Simulation summary

r2SCAN meta-GGA gives tetragonal Nb₃PdCu (#107) an E_form of -0.14 eV/atom.